Computed values

[r2SCAN] monoclinic Al6C3S2Te [C2]: highest zone-centre vibration of the computed cell = 699.1 cm⁻¹, energy of mixing from Al2CS and Al2CTe in the P-4m2 structure = 32.99 meV/atom
[vdW-DF2] trigonal C3SiTiV [P3m1]: density of states within about 0.2 eV of the Fermi level = 0.494 states/eV per atom
[r2SCAN] orthorhombic IrMn [Pmma] (remark: not the ground state; doubtful): lowest optical phonon at the zone centre (negative if imaginary) = 108.2 cm⁻¹
[HSE06] rhombohedral Al3As3In4Sb4 [R3m], on the lattice of Ga4Al3Sb4As3: calculated band gap = 0.31 eV
[PBEsol] cubic FeO6Sr2Y [Fm-3m] (remark: not the ground state; without LO-TO splitting): highest zone-center phonon = 790 cm⁻¹
[r2SCAN] monoclinic Al2AsIn2NP2 [Pm]: highest zone-centre vibration of the computed cell = 677.6 cm⁻¹, energy of mixing from Al4NP2As and In4NP2As in the Pm structure = -49.81 meV/atom
[LAK] InGa4P3Sb2 [R3m] (remark: doubtful: it includes the strain energy of another functional's geometry): formation energy = -0.35 eV per atom
[r2SCAN] tetragonal Fe2GdSi2 [I4/mmm] (remark: doubtful: the cell isn't fully relaxed): magnetic moment = 0.89 μB per atom
[PBEsol] orthorhombic AuCaRbS2 [Cmme]: volume = 28.8 Å³ per atom
[LAK] trigonal CdF6InMo [P312]: largest spin moment on one atom = 2.612 μB
[r2SCAN] orthorhombic Cu4K4S3Se [Imm2]: hole mass (harmonic mean over directions) = 0.310 m_e, highest zone-centre vibration of the computed cell = 313.2 cm⁻¹, energy of mixing from KCuSe and KCuS in the P63/mmc structure = 4.213 meV/atom
[HSE06+BSE] AlBN2 [P-4m2], at 2.5 GPa: refractive index at 589 nm with excitons = 2.274